First-principles data

Formula  System  Theory  Remark  a (fixed at the monolayer value) [Å]  Change in the electrostatic potential discontinuity, top-side minus bottom-side vacuum [mV]  Switchable vertical polarization in 2D (half the absolute difference in areal dipole density between the two states) [pC/m]  Barrier height along the sliding path [meV per unit cell]  Areal sliding energy barrier [meV Å⁻²]  Maximum lateral force per unit area during interlayer sliding [MPa]
parallel MoS$_{2}$ bilayer whose stacking order changes from AbA BcB to AbA CaC as one layer slides over the other  under a vertical pressure of 1 GPa, sites lettered from the bottom, anions in capitals  LDA  not checked against measurements  3.120  202.8  0.898  27.00  3.202  905